BEEF-vdW run on YScAu2Ge2 (#156), point defect Ni_Au (7-fold site), 1 in 8 finished: density of states N(E) averaged over approximately E_F ± 0.4 eV = 0.202 states/eV per atom
DFT (LDA) run on Si8C7Ge (#25), point defect N_C (site 2 of 5), 1 in 14 finished: density of states N(E) averaged over approximately E_F ± 0.4 eV = 0.107 states/eV per atom
DFT-r2SCAN run on LaAlGe (#194), point defect Hf_La (site 1 of 2), 1 in 12 finished: density of states N(E) averaged over approximately E_F ± 0.4 eV = 0.385 states/eV per atom
DFT-r2SCAN run on BaGa (#139) (remark: doubtful: the cells may differ in a second way, such as a distortion that only some of them made, so their differences needn't come from the stated change) finished: density of states N(E) averaged over approximately E_F ± 0.4 eV = 0.705 states/eV per atom
DFT-HSE06 run on PtNiCuAl (Pmmm) finished: density of states N(E) averaged over approximately E_F ± 0.4 eV = 0.223 states/eV per atom
rVV10 run on Ta2AgF12 (#2), point defect O_F (site 4 of 6), 1 in 24 finished: density of states N(E) averaged over approximately E_F ± 0.4 eV = 0.188 states/eV per atom
OFR2 run on Zr5GaSn3 (#193), point defect As_Sn, 1 in 12 finished: density of states N(E) averaged over approximately E_F ± 0.4 eV = 0.613 states/eV per atom
DFT-r2SCAN run on Y2Co3Rh (#166) (remark: not the ground state) finished: density of states N(E) averaged over approximately E_F ± 0.4 eV = 0.660 states/eV per atom, spin polarization near the Fermi level = -54.19 %, maximum site-projected spin moment = 1.693 μB